Calculated properties

With DFT-r2SCAN, we obtain for Zr2N2Se (#194) a second-order elastic constant C11 of 264 GPa, a second-order elastic constant C12 of 135 GPa, a second-order elastic constant C13 of 95.1 GPa, a second-order elastic constant C33 of 263 GPa and a second-order elastic constant C44 of 81.9 GPa.
Calculations on calcium magnesium telluride (Ca3MgTe4) (#123) with DFT-HSE06 yield a computed bandgap of 2.1 eV.
With DFT-r2SCAN, we obtain for intermetallic Sr2Ni2Ag (#71) a density of states at the Fermi level of 0.46 per eV per atom.
Calculations on WMo3Te4Se4 (#156) with r2SCAN+rVV10 yield a ΔE(VB1–VB2) of 0.11 eV.
Calculations on UPuNiPt (F-43m) with DFT-r2SCAN yield a spectral reflectance R(λ) at 450 nm of 57 %, a spectral reflectance R(λ) at 550 nm of 59 %, a spectral reflectance R(λ) at 633 nm of 60 % and a spectral reflectance R(λ) at 650 nm of 60 %.
With r2SCAN+rVV10, we obtain for C14H12ClNO2 (#2) a hole eff. mass (11° from [01−1]) of 3.4 m_e, a hole eff. mass (27° from [1−1−1]) of 12 m_e and a hole effective mass at 8° from the a axis of 15 m_e.
Calculations on intermetallic Hf2Ir5Ga (#55) with DFT-r2SCAN yield an interband contribution to ε_2 at 0.5 eV of 47, an interband contribution to ε_2 at 0.75 eV of 41, an interband contribution to ε_2 at 1 eV of 34, an interband contribution to ε_2 at 1.25 eV of 29, an interband contribution to ε_2 at 1.5 eV of 24 and an interband contribution to ε_2 at 2 eV of 20.
Calculations on NaPbYBr6 (P-31c) with r2SCAN+rVV10 yield an E_form of -1.7 eV per atom.
Calculations on Sr2Ni2GeN (#71) with DFT-r2SCAN yield a nickel site moment of 0.36 Bohr magnetons, a germanium site moment of 0.04 Bohr magnetons and a nitrogen site moment of 0.21 Bohr magnetons.
With r2SCAN+U shifted to the HSE06 gap, we obtain for Mg2MnSbO6 (#11) a refractive index n at 15° from [100] (λ = 589 nm) of 1.93, a refractive index (589 nm, 20° from c) of 2.08 and a n_b(589 nm) of 2.10.
Calculations on Sc2ZrPd4Ge4 (Immm) with DFT-r2SCAN yield a density of states at the Fermi level of 0.60 per eV per atom.
Calculations on LiPb2SbSe4 (#74) with r2SCAN+rVV10 yield a density of states at the Fermi level of 0.002 per eV per atom.
Calculations on sodium indium titanium iodide (NaIn2TiI6) (#1) with DFT-HSE06 yield a computed bandgap of 1.8 eV.
With r2SCAN+rVV10, we obtain for cesium cerium neodymium sulfide (Cs2CeNdS4) (#164) a mean net atomic charge of Cs from Bader analysis of 0.78 e, a mean net atomic charge of Ce from Bader analysis of 1.89 e, a mean net atomic charge of Nd from Bader analysis of 1.97 e and a mean net atomic charge of S from Bader analysis of -1.36 e.
With DFT-r2SCAN, we obtain for B6As (#166) a nearest-neighbour spacing d(B–B) of 1.73 angstrom and a nearest-neighbour B–As distance of 2.00 angstrom.
With r2SCAN+rVV10, we obtain for sodium lithium vanadium selenide (NaLi2VSe4) (#121) an electron band mass of 1.80 m_e.
With r2SCAN+rVV10, we obtain for Cs2LiYBr6 (R-3m) a m_h* (ab plane) of 2.2 m_e and a hole effective mass along the c axis of 5.5 m_e.
Calculations on Sb-121 Mossbauer data on barium calcium silver antimonide (BaCaAg2Sb2) (#164) with r2SCAN+rVV10 yield a δ_IS (Sb, rel. to InSb) of 1.51 mm/s, an e²qQ for Sb of 5.22 mm/s, a V_zz(Sb) of -11.9 ×10²¹ V/m² and a (V_xx − V_yy)/V_zz at the Sb site of 0.00.
With DFT-r2SCAN, we obtain for intermetallic Ca3Rh2Zn4 (#12) an interband contribution to ε_2 at 0.5 eV of 50, an interband contribution to ε_2 at 0.75 eV of 45, an interband contribution to ε_2 at 1 eV of 41, an interband contribution to ε_2 at 1.25 eV of 27, an interband contribution to ε_2 at 1.5 eV of 20 and an interband contribution to ε_2 at 2 eV of 16.
Calculations on francium gadolinium fluoride (Fr2GdF6) (#189) with DFT-r2SCAN yield a volume magnetization μ_0M of 0.53 T and a DOS spin polarization at E_F of -99 %.
Calculations on Ti3Ir2Zn3 (P-62m) with DFT-r2SCAN yield a Drude plasma frequency of 3.07 eV, an RMS Fermi velocity of 3.15 ×10⁵ m/s, a ρλ of 17.9 ×10⁻¹⁶ Ω m², a smallest principal plasma frequency of 3.00 eV, a maximum plasma frequency of 3.22 eV and a ρλ along the most favorable axis of 17.4 ×10⁻¹⁶ Ω m².
With DFT-r2SCAN, we obtain for intermetallic ZrBi (#63) a nearest-neighbour Zr–Bi distance of 2.91 angstrom.
With DFT-r2SCAN, we obtain for intermetallic Mg2ZrIn (#123) a magnitude of e²qQ/h at the Zr site of 5.40 MHz, a frequency of the uppermost Zr NQR line of 1.62 MHz, a V_zz(In) of 13.1 ×10²¹ V/m², a (V_xx − V_yy)/V_zz at the In site of 0.00, a magnitude of e²qQ/h at the In site of 244 MHz and a frequency of the uppermost In NQR line of 40.7 MHz.
Calculations on intermetallic Hf5Mn4Rh (#123) with DFT-r2SCAN yield a mean net atomic charge of Hf from Bader analysis of 1.14 e, a mean net atomic charge of Mn from Bader analysis of -1.04 e and a mean net atomic charge of Rh from Bader analysis of -1.57 e.